| crystal | space group | theory | remark | average electron effective mass [mₑ] |
|---|---|---|---|---|
| Hf2PtS4Se2 | P3m1 | rVV10 | - | 0.52 |
| rhombohedral BaSrS2O8 | R-3 | HISS+SOC | - | 0.49 |
| monoclinic Cs2Na3LiAs2 | Pm | WC | doubtful: the gap is so narrow that the bands may be inverted | 0.10 |
| monoclinic LuScTa2O8 | P2 | r²SCAN | - | 1.80 |
| orthorhombic RbTaO3 | Cmmm | r²SCAN | - | 0.49 |
| triclinic Rb2Sb2STe3 | P1 | r²SCAN | - | 0.71 |
| monoclinic VBiO5 | C2/c | HISS | - | 1.01 |
| trigonal InAl3As3Sb | P3m1 | r²SCAN | - | 0.12 |